First-principles data

We ran BLYP on YAgAl (C2/m) (remark: doubtful: it includes the strain energy of another functional's geometry) and found that its total-energy difference E − E_Imm2 is 27.89 meV atom⁻¹.
When the Nb-Mo compound NbMo (Cmmm, #65) is calculated with AM05 (remark: doubtful: it includes the strain energy of another functional's geometry), the total-energy difference E − E_Imm2 is 15.86 meV atom⁻¹.
When NaCl-type tin(II) sulfide is calculated with mBEEF, the total-energy difference E − E_Imm2 is 38.07 meV atom⁻¹.
When In3Se (indium selenide) (I4/mmm, #139) is calculated with PBEsol+SOC (remark: doubtful: it includes the strain energy of another functional's geometry), the total-energy difference E − E_Imm2 is 54.99 meV atom⁻¹.
When the La-Zn-Ga compound LaZnGa (Ima2, #46) is calculated with HSE (remark: doubtful: it includes the strain energy of another functional's geometry), the total-energy difference E − E_Imm2 is 7.43 meV atom⁻¹.